Simulation summary

Within Boltzmann equation in r2SCAN, with Y's mass set to 45, YBiO₃ [R3c] (temperature: 300, mass of: Y, mass: 45.0) is found to have an orientation-averaged phonon thermal conductivity at 300 K from the Boltzmann transport equation using r²SCAN and a modified mass for one element of 3.38 W/m-K, a largest eigenvalue of κ_lat (r2SCAN, phonon BTE, T = 300 K, one element's mass altered) of 3.47 W/m-K, a r2SCAN BTE phonon thermal conductivity κ_ph in the direction of poorest heat conduction at 300 K, with one element assigned a different mass of 3.33 W/m-K, a lattice thermal conductivity anisotropy κ_max/κ_min at 300 K with one element's mass changed (BTE, r2SCAN) of 1.04, an orientationally averaged lattice thermal conductivity κ_l at 300 K with monoisotopic elements and mass substitution on one species (Peierls–Boltzmann equation, r2SCAN) of 3.38 W/m-K and an average frequency-normalised phonon broadening at 300 K from Boltzmann transport in r2SCAN with a modified mass for one element of 3.95 %.